DFT results

Formula  Case  Method  Remark  Result
a-In–Ga–Zn–O with cation ratio In:Ga:Zn = 4:1:1  hydroxyl's O at interstitial H (charge -1; with two electrons trapped on metals)  LAK on r2SCAN geometries  such values missed their lab check; a learned potential made the glass; some sites may ionize in a larger cell; some sites aren't minima in HSE06; most sites include a lasting rearrangement of the glass; most sites are probably less stable than at charge +1  ¹⁷O NMR quadrupolar coupling magnitude abs(C_Q), averaged over 30 sites 5.73 MHz; minimum magnitude of the ¹⁷O quadrupolar coupling constant C_Q over 30 sites 3.08 MHz; maximum magnitude of the ¹⁷O quadrupolar coupling constant C_Q over 30 sites 7.46 MHz; spread (1 s.d.) in the absolute value of the nuclear quadrupole coupling constant C_Q of ¹⁷O among 30 sites 1.21 MHz; mean absolute value of C_Q(O-17) over the 7 sites bonded to 2 In 5.29 MHz; mean magnitude of the ¹⁷O quadrupolar coupling constant C_Q over the 7 sites coordinated by 2 In and 1 Zn 5.47 MHz
a-In–Ga–Zn–O with cation ratio In:Ga:Zn = 1:3:6  O atom (bonded to 2 Ga and 1 Zn; 3.60 Å from the defect) at interstitial H (charge -1; as a hydroxyl; nearest metals Zn at 2.4 Å, In at 2.6 Å, Ga at 2.6 Å, Ga at 2.6 Å and Zn at 2.7 Å)  HSE06 on r2SCAN geometries  such values missed their lab check; a learned potential made the glass; metals trap two of the electrons, and in HSE06 such forms are almost never as stable as charge +1  oxygen-17 quadrupolar coupling C_Q 5.34 MHz
baddeleyite (ZrO2)  carbon-for-oxygen substitution paired with a magnesium-for-zirconium substitution (C(O)–Mg(Zr)), charge -1, spin 1/2, on the O site with 3 Zr at a mean 2.09 Å, about C1 symmetry, nucleus: O with 1 C at 1.40 Å, 1 Mg at 2.05 Å and 2 Zr at 2.12 to 2.53 Å, 1.4 Å from the atom with the most spin  PBEsol on HSE06 geometries  this charge is never the stable one  Fermi contact hyperfine coupling a_iso of ¹⁷O -5.58 MHz; anisotropic part b of the ¹⁷O hyperfine interaction (A∥ = a_iso + 2b) -22.5 MHz; oxygen-17 quadrupole coupling constant (QCC) -5.78 MHz; N↑ − N↓ in the atom's Voronoi cell 0.138 electrons
interstitial H near the interface of SiO2 on Si0.75Ge0.25(110) strained to Si  on the a-SiO2 side, 4.3 Å from interface 1, bonds to Si: 1 at charge +1, 1 at charge -1  DFT-HSE06  one site in one model; its rebonding leaves an atom further out short of a bond; this method missed its lab check  configuration-coordinate difference ΔQ between the +1 and -1 charge states 5.8 amu^½ Å